Computed values

[HSE] C18H14O (P21, No. 4): theoretical min. direct gap = 3.54 eV, theoretical electronic band gap E_g with SOC included = 3.30 eV
[r²SCAN] ScTiTaO6 (P42nm): theoretical min. direct gap = 2.84 eV, theoretical electronic band gap E_g with SOC included = 2.74 eV
[HSE] SrSn4(PO4)6 (R-3, No. 148): theoretical min. direct gap = 5.81 eV, theoretical electronic band gap E_g with SOC included = 5.81 eV, theoretical smallest direct gap including spin–orbit coupling (SOC) = 5.81 eV
[HSE] Cu4Zr7S16 (R3m, No. 160): theoretical min. direct gap = 1.09 eV, theoretical electronic band gap E_g with SOC included = 1.07 eV
[HSE] LiICl6 (C2/m, No. 12): theoretical min. direct gap = 3.07 eV, theoretical electronic band gap E_g with SOC included = 2.58 eV, theoretical smallest direct gap including spin–orbit coupling (SOC) = 2.76 eV
[HSE] C14H10FNO2 (P21, No. 4): theoretical min. direct gap = 3.82 eV, theoretical electronic band gap E_g with SOC included = 3.48 eV
[HSE] Ca4SiI4 (C2/m, No. 12): theoretical min. direct gap = 1.20 eV, theoretical electronic band gap E_g with SOC included = 1.11 eV, theoretical smallest direct gap including spin–orbit coupling (SOC) = 1.20 eV
[HSE] Zn2(AsO4)(OH) (Pnnm, No. 58): theoretical min. direct gap = 4.34 eV, theoretical electronic band gap E_g with SOC included = 4.18 eV
[GW (G0W0@r2SCAN)] CaNiPd3O8 (R-3m): theoretical min. direct gap = 2.34 eV, theoretical electronic band gap E_g with SOC included = 2.31 eV, quasiparticle weight at the valence band maximum = 0.62, QP weight at the CBM = 0.72
[HSE] C14H12N2O (P-1, No. 2): theoretical min. direct gap = 3.72 eV, theoretical electronic band gap E_g with SOC included = 3.72 eV
[r2SCAN+rVV10] Cs2Rb3KCl6 (C2/m, No. 12): theoretical min. direct gap = 5.49 eV
[r2SCAN+rVV10] K2LiTl3Cl6 (C2/m, No. 12): theoretical min. direct gap = 3.84 eV, theoretical electronic band gap E_g with SOC included = 3.42 eV
[HSE] Ba5GaRu2O11 (Pnma, No. 62): theoretical min. direct gap = 1.97 eV
[HSE] Ce2AuP2O (P-1): theoretical min. direct gap = 0.63 eV
[HSE] Mn3TiSb2(PO4)6 (P1, No. 1): theoretical min. direct gap = 2.26 eV, theoretical electronic band gap E_g with SOC included = 2.09 eV
[HSE] lead selenite (P21/c, No. 14): theoretical min. direct gap = 4.65 eV, theoretical electronic band gap E_g with SOC included = 4.17 eV, theoretical smallest direct gap including spin–orbit coupling (SOC) = 4.30 eV; vs experimental value: PbSeO3 (P21/m): band gap = 3.17 eV
[HSE] KRaVS4 (P21/m, No. 11): theoretical min. direct gap = 2.59 eV, theoretical electronic band gap E_g with SOC included = 2.53 eV, theoretical smallest direct gap including spin–orbit coupling (SOC) = 2.59 eV
[HSE] KTbO2 (R-3m, No. 166) (remark: 4f levels left out): theoretical min. direct gap = 5.64 eV
[r2SCAN+rVV10] Pb3Ge5Br16 (Cm, No. 8): theoretical min. direct gap = 2.74 eV, theoretical electronic band gap E_g with SOC included = 2.40 eV
[r2SCAN+rVV10] TlIn4Cl5 (I4/m, No. 87): theoretical min. direct gap = 1.50 eV, theoretical electronic band gap E_g with SOC included = 1.43 eV
[GW (G0W0@r2SCAN)] boron carbide (Cm, No. 8): theoretical min. direct gap = 4.39 eV, quasiparticle weight at the valence band maximum = 0.81, QP weight at the CBM = 0.82; vs experimental value: B4C (R-3m): band gap = 2.09 eV (optical measurements)
[HSE] InAtBr (Cm): theoretical min. direct gap = 3.07 eV, theoretical electronic band gap E_g with SOC included = 2.35 eV, theoretical smallest direct gap including spin–orbit coupling (SOC) = 2.66 eV
[HSE] Li2CaGeCl6 (C2/c, No. 15): theoretical min. direct gap = 5.18 eV, theoretical electronic band gap E_g with SOC included = 5.14 eV
[r2SCAN+U] LiPbCrCl6 (P-31c, No. 163): theoretical min. direct gap = 2.35 eV, theoretical electronic band gap E_g with SOC included = 2.23 eV
[HSE] BaSrInWO6 (C2/c, No. 15): theoretical min. direct gap = 1.65 eV
[r2SCAN+U] NaYbCu2F8 (I422, No. 97): theoretical min. direct gap = 1.26 eV, theoretical electronic band gap E_g with SOC included = 0.90 eV
[HSE] BaCu(SeO3)2 (P21/c, No. 14): theoretical min. direct gap = 3.89 eV
[r²SCAN] Rb2PbO3 (Pnma, No. 62): theoretical min. direct gap = 1.87 eV, theoretical electronic band gap E_g with SOC included = 1.88 eV
[GW (G0W0@r2SCAN)] monoclinic InSe (C2/m): theoretical min. direct gap = 2.05 eV, quasiparticle weight at the valence band maximum = 0.77, QP weight at the CBM = 0.79, theoretical electronic band gap E_g with SOC included = 1.71 eV, theoretical smallest direct gap including spin–orbit coupling (SOC) = 2.04 eV; vs experimental value: InSe (hexagonal layered): smallest direct gap = 1.4 eV; InSe (phase not stated): band gap = 1.26 eV
[r²SCAN] CaPdO3 (Cmcm, No. 63): theoretical min. direct gap = 1.21 eV
[HSE] PuH2I3 (P-1): theoretical min. direct gap = 2.60 eV
[HSE] Sm3InS6 (Pnnm, No. 58) (remark: 4f levels left out): theoretical min. direct gap = 1.75 eV